We ran PET-OMat-S (machine-learned potential) on Y3ScRh4 in Im-3m and found that its V/N is 19.4 Å³/atom. When orthorhombic FePO4 in No. 63 (antiferromagnetic order between adjacent (001) planes) is calculated with LDA, the magnetic moment per atom is 0.00 μB per atom. When trigonal ordered In0.5Ga0.5N in No. 156 ((0001) in-plane biaxial strain of +2%, no out-of-plane cell relaxation) is calculated with PET-OMat-S (machine-learned potential), the strain energy per atom is 10.77 meV per atom and the avg. in-plane stress (+ = tension) is 5.841 GPa. When bcc Ru is calculated with LDA (remark: doubtful: the cell is unstable against strain in DFT), the C11 is 63.55 GPa, the C12 is 464.6 GPa and the C44 is 204.2 GPa.